First-principles data

| Crystal | Symmetry | System | Method | Result | observed |
|---|---|---|---|---|---|
| SrTiH4 | R-3m | at p = 6 GPa | HSE | density of states within about 0.2 eV of the Fermi level 0.176 states/eV per atom | - |
| Au5Zn3 | P4/mmm | +1.5% (001) biaxial strain, out-of-plane dimension fixed | HSE03+SOC | computed band gap 0.0 eV | - |
| ramsdellite TiO2 | Pnma | +3% uniaxial strain along [010] | r²SCAN | computed smallest direct gap 2.965 eV | unstrained TiO2 (anatase, I41/amd): smallest direct gap = 3.5 eV |
| Mg3TaAu4 | P4/mmm | on the lattice of Mg3HfAu4 | MACE-MPA-0 (machine-learned potential) | shear modulus (Hill average) 24.34 GPa; Young's modulus (Hill average) 65.76 GPa; elastic constant C11 78.56 GPa; elastic constant C12 69.73 GPa; elastic constant C13 67.36 GPa; elastic constant C33 102.2 GPa | - |